Ru [P6₃/mmc], manganese as a solute on the (0001) face, Mn substituting for a step-edge Ru atom at the close-packed A step (square microfacet), one per 8.1 Å of step, unreconstructed vicinal (011̄9) surface, alternating A and B steps, mean terrace width 10.5 Å
functional: DFT (PBEsol)
height above the unrelaxed step edge: -0.11 Å
offset from the unrelaxed step edge towards the lower terrace: -0.06 Å
shortest Mn-Ru distance: 2.53 Å

monoclinic HfO2 [P21/c], Si on Hf's site next to Ta on Hf's site, in its lowest form at each charge
functional: hybrid DFT (HSE06)
remark: not checked against measurements
relaxation volume (charge -1, Fermi level at the valence band top): 4.4 Å³
relaxation volume (charge -1, Fermi level at the conduction band bottom): 4.3 Å³
slope of the formation energy with tensile biaxial strain in the (001) plane (charge -1, Fermi level at the valence band top): 16 meV/%
slope of the formation energy with tensile strain under uniaxial stress along [100] (charge -1, Fermi level at the valence band top): -107 meV/%

inward diffusion of Cl at the Cu(111) surface, 2.0 Cl atoms/nm², from its most stable site on the surface to that 2.15 to 4.3 Å deep
functional: BEEF-vdW on rescaled rev-vdW-DF2 geometries
remark: not checked against measurements; a whole plane shifted sideways, so it may depend on the slab's size; the saddle leads to a state with a displaced host atom
overall barrier (without zero-point energy): 4.47 eV

antipolar orthorhombic (Pbca) ZrO₂ with Ca on 3.12% of cation sites, compensating vacancies on 1.56% and uncompensated vacancies on 3.12% of O sites, zero external stress, random alloy modelled by one Zr₃₁CaO₆₁ SQS
functional: DFT (PBEsol)
remark: not checked against measurements
energy relative to the polar Pca21 phase: -9.5 meV per formula unit